DFT results

According to r²SCAN, tetragonal NbMoO5 (space group P4/nmm, No. 129) has a ΔE_f of -2.47 eV/atom.
At the PBEsol level, tetragonal Ga3B2P2Sb3 (space group I-4m2, No. 119) shows a ΔE_f of 0.15 eV/atom.
At the PBEsol level, tetragonal NaPbSeF (space group P4/nmm, No. 129) shows a ΔE_f of -1.29 eV/atom.
According to r²SCAN, tetragonal YHfPt2 (space group P4/mmm, No. 123) has a ΔE_f of -1.20 eV/atom.
According to r²SCAN, trigonal PbMn2F6 (space group P-31m, No. 162) has a ΔE_f of -2.79 eV/atom.
At the r²SCAN level, C4H8N3O4As (space group P1) (remark: doubtful: it includes the strain energy of another functional's geometry) shows a ΔE_f of -0.52 eV/atom.
According to r²SCAN, tetragonal Sr2CuO2Cl2 (space group I4/mmm, No. 139) has a ΔE_f of -2.38 eV/atom.
At the LDA level, tetragonal CsAuF4 (space group P4/mmm, No. 123) shows a ΔE_f of -1.87 eV/atom.